DFT results

baddeleyite TiO₂ by DFT (PBEsol) -> a-axis lattice constant 4.788 angstrom, lattice parameter b 4.871 angstrom, c-axis lattice parameter 5.006 angstrom, theoretical density 4.615 g/cm^3, average nearest-neighbor distance 1.917 angstrom, conventional unit-cell parameter β 100.0 degrees [expt.: density 4.72 g/cm³ (akaogiite)]
TaMnB₄ (P6/mmm) by DFT (r2SCAN) -> a-axis lattice constant 3.038 angstrom, c-axis lattice parameter 6.391 angstrom
Ta₂Co (I4/mcm) by rMS-RPBEl -> DOS near E_F (about ±0.4 eV) 0.904 states/eV per atom
Ba2Cu2TeSe2 (P-1) by DFT (PBEsol) (remark: doubtful: it relaxed to a cell whose proportions differ from the given one's by over 8%) -> calculated VBM–CBM gap 0.24 eV
Ni₇GaAs₂ (I4/mmm) by PET-OMat-S (machine-learned potential) -> cell volume per atom 12.7 A^3/atom
LaSO (Cmce), (110) slab, 10.7 Å film by DFT (r2SCAN) -> ionisation energy 3.81 eV
Pd₂P (Fm3̄m) by DFT (r2SCAN) -> cell volume per atom 15.3 A^3/atom
SrCa3Mg (Pm-3m), Zn substituting for Mg, 1 in 6 by DFT (PBEsol) -> DOS near E_F (about ±0.4 eV) 1.099 states/eV per atom